formula, case, method, remark, C_Q (e²qQ/h) of ⁶⁷Zn [MHz]
amorphous InGaZnO4, "Zn atom (bonded to 4 O; 3.21 Å from the defect) at interstitial H (charge -1; as H on metal; nearest metals Zn at 1.6 Å, Zn at 1.7 Å, Zn at 3.0 Å, Ga at 3.1 Å and Zn at 3.2 Å)", LAK on r2SCAN geometries, such values missed their lab check; a learned potential made the glass; usually not the lowest form at this charge, 22.3